Calculated properties

When Cu9Ta16O48 in Fmmm is calculated with DFT-r2SCAN (remark: the magnetic order is undecided), the net spin moment is 0.10 μB per atom.

When Li4GeO4 in Cmcm is calculated with DFT-HSE06, the net spin moment is 0.00 μB per atom.

When Hf2GeN in P63/mmc is calculated with DFT-PBEsol, the net spin moment is 0.00 μB per atom.

We ran DFT-r2SCAN on SmCuPb in P63mc (remark: 4f moments left out) and found that its net spin moment is 0.00 μB per atom.

We ran DFT-r2SCAN on orthorhombic LaTiO3 in Pnma and found that its net spin moment is 0.00 μB per atom. When LaTiO3 (phase not stated) is measured, the saturation moment per atom is 0.0014 μB (4.2 K, weak ferromagnet).

We ran r2SCANh on AgCu15Si8Se16S8 in P1 and found that its net spin moment is 0.00 μB per atom.

We ran r2SCAN+rVV10 on Al4GeTe4 in I-4 and found that its net spin moment is 0.00 μB per atom.

When CdNi2O4 in I41/amd is calculated with r2SCAN+U+rVV10, the net spin moment is 0.29 μB per atom.

When ordered Zr0.5Ti1.5InN in P3m1 is calculated with DFT-r2SCAN, the net spin moment is 0.00 μB per atom.

When Ho3Cu7Si4 in C2/m is calculated with DFT-r2SCAN (remark: 4f moments left out), the net spin moment is 0.00 μB per atom.

When (SF6)7(TeF6) in Im-3m is calculated with r2SCAN+rVV10, the net spin moment is 0.00 μB per atom.

We ran r2SCAN+rVV10 on MgZn2Te2Se in Cmc21 and found that its net spin moment is 0.00 μB per atom.

We ran DFT-r2SCAN on Cr47C48As in P-62m and found that its net spin moment is 0.00 μB per atom.

We ran DFT-r2SCAN on ordered MgSiAs0.5P1.5 in C2 and found that its net spin moment is 0.00 μB per atom.

When PtAu2Sn4 in C2/m is calculated with r2SCAN+rVV10, the net spin moment is 0.00 μB per atom.

When Cu3TaTe2S2 in Cmm2 is calculated with DFT-r2SCAN, the net spin moment is 0.00 μB per atom.

We ran DFT-r2SCAN on Cu7Si in P-6m2 and found that its net spin moment is 0.00 μB per atom.

We ran DFT-r2SCAN on Sc2Si2O7 in P21/c and found that its net spin moment is 0.00 μB per atom.

We ran DFT-r2SCAN on SrAl2Ge2 in P-3m1 and found that its net spin moment is 0.00 μB per atom.

When NbTe3 in Cmcm is calculated with rev-vdW-DF2, the net spin moment is 0.00 μB per atom.

When ZnInGeAs3 in Cm is calculated with r2SCAN+rVV10, the net spin moment is 0.00 μB per atom.

When costibite CoSbS in Pmn21 is calculated with r2SCAN+rVV10, the net spin moment is 0.00 μB per atom.

We ran r2SCAN+rVV10 on Zn2(BO3)(OH) in P21 and found that its net spin moment is 0.00 μB per atom.

When Sc2SiP in Cmcm is calculated with r2SCAN+rVV10, the net spin moment is 0.00 μB per atom.